Computed values

| Crystal | observed | Method | Refractive index in HSE06 | Birefringence in HSE06 |
|---|---|---|---|---|
| elpasolite (dipotassium sodium aluminum hexafluoride) | refractive index 1.376 (elpasolite, at 589 nm) | HSE06, on the structure from r2SCAN+rVV10, of the electrons alone, at long wavelengths | 1.387 | 0.000 |